{"compound": "La₂AuGa₇", "space_group": "P4̄m2", "system": "neutral He interstitial, 30-atom simulation cell", "method": "DFT-PBEsol", "electronic density of states near the Fermi level (within about 0.4 eV) [states/eV per atom]": 0.297}
{"compound": "LuTlS₂", "space_group": "R3̄m", "method": "HSEsol", "computed electronic band gap [eV]": 1.70}
{"compound": "Ti₄Zn", "space_group": "I4/mmm", "method": "WC", "electronic density of states near the Fermi level (within about 0.4 eV) [states/eV per atom]": 1.278}
{"compound": "In₄Ga₃Te₆Se", "space_group": "P1̄", "system": "neutral Se-on-In antisite (next to 1 Se and 5 Te), 28-atom simulation cell", "method": "DFT-r2SCAN", "electronic density of states near the Fermi level (within about 0.4 eV) [states/eV per atom]": 0.378}
{"compound": "(010) Fe₃PdNi₆ surface", "space_group": "P2₁/m", "system": "d_slab = 8.1 Å", "method": "DFT-r2SCAN", "computed electronic band gap [eV]": 0.00}
{"compound": "1T-titanium(IV) sulfide", "system": "two-dimensional (2D) nanosheet, number of layers: 2", "method": "r2SCAN+D3(BJ)", "ionisation energy [eV]": 6.05}
{"compound": "(110) MgCd₂Se₃ surface", "space_group": "C2/m", "system": "d_slab = 11.2 Å", "method": "HISS+SOC", "computed electronic band gap [eV]": 1.98}
{"compound": "(001) SrReF₆ surface", "space_group": "Fm3̄m", "system": "d_slab = 13.0 Å", "method": "DFT-r2SCAN", "surface energy σ [J m-2]": 0.30}
{"compound": "Au4Al", "space_group": "Cmmm", "system": "(010) surface, 19.5 Å film", "method": "optB86b-vdW", "E_vac − EF [eV]": 5.21}
{"compound": "Sr₇H₁₂Br₂", "space_group": "P6̄", "method": "CAM-B3LYP", "computed largest spacing between adjacent energy levels near the Fermi level [eV]": 8.121, "computed electronic gap between occupied and empty levels [eV]": 8.121}
{"compound": "Ta11W", "space_group": "Cmmm", "system": "(010) surface, 6.9 Å film", "method": "DFT-r2SCAN", "E_vac − EF [eV]": 4.83}
{"compound": "calcium tellurate", "space_group": "Pbcn", "system": "Cu dopant on a Ca site, 1 of 8 replaced", "method": "DD-PBE0", "remark": "doubtful", "computed largest spacing between adjacent energy levels near the Fermi level [eV]": 5.064}
{"compound": "(010) CuBSSe surface", "space_group": "Cc", "system": "d_slab = 7.2 Å", "method": "DFT-HSE06", "computed electronic band gap [eV]": 2.22}
{"compound": "DyAgCu₄", "space_group": "F4̄3m", "system": "Fe dopant on a Cu site, 1 of 16 replaced", "method": "DFT-PBEsol", "unit-cell edge length a [Å]": 7.029, "mean distance between the dopant and its 6 nearest neighbours [Å]": 2.478, "per-atom volume change ΔV/V0 [%]": -0.021}
{"compound": "(100) CaRh₂GaGe surface", "space_group": "I4mm", "system": "d_slab = 10.4 Å", "method": "MACE-MPA-0 (machine-learned potential)", "surface energy σ [J m-2]": 1.26}
{"compound": "bcc molybdenum", "system": "substitutional Ag impurity, 1 of 32 replaced", "method": "MS1", "electronic density of states near the Fermi level (within about 0.4 eV) [states/eV per atom]": 0.625}
{"compound": "La₂YGa₃N₆", "space_group": "C2", "method": "DFT-HSE06", "average distance from La to its 4 nearest neighbors [Å]": 2.485, "average distance from Y to its 4 nearest neighbors [Å]": 2.339}
{"compound": "Ba2NiP", "space_group": "R3m", "system": "La substituting for Ba (site 2 of 2), 1 in 14", "method": "DFT-r2SCAN", "ΔE_sub [eV]": -0.43}
{"compound": "NaCl-type indium(III) phosphide", "system": "Ni dopant on an In site, 1 of 16 replaced", "method": "BLYP", "electronic density of states near the Fermi level (within about 0.4 eV) [states/eV per atom]": 0.471}
{"compound": "Y₂RuNi", "space_group": "P4/mmm", "system": "Lu dopant on an Y site, 1 of 16 replaced", "method": "MACE-MPA-0 (machine-learned potential)", "ΔE_sub [eV]": -0.29}
{"compound": "Y₂Sc₂Cu₄O₄Te₃Se", "space_group": "I4mm", "method": "MS0", "electron effective mass m* [m_0]": 1.24}
{"compound": "Li₃Tl₁₂S₂F₁₃", "space_group": "P1", "system": "two solute atoms near each other", "method": "DFT-r2SCAN", "computed largest spacing between adjacent energy levels near the Fermi level [eV]": 2.177, "computed electronic gap between occupied and empty levels [eV]": 2.177}
{"compound": "(100) EuAu₂Ge₂ surface", "space_group": "I4/mmm", "system": "d_slab = 6.6 Å", "method": "DFT-r2SCAN", "electronic density of states near the Fermi level (within about 0.2 eV) [states/eV per atom]": 1.064, "near-EF spin polarization [%]": 44.70, "largest atomic spin magnetic moment [μB]": 6.560}
{"compound": "Y2Pt2In3", "space_group": "C2/m", "system": "(100) surface, 9.5 Å film", "method": "DFT-HSE06", "remark": "doubtful: it includes the strain energy of another functional's geometry", "surface energy σ [J m-2]": 1.16}